Simulation summary

Within r2SCAN, La5InGe2 in #140 is found to have a saturation magnetization of 0.083 T and a P(EF) of 58 %.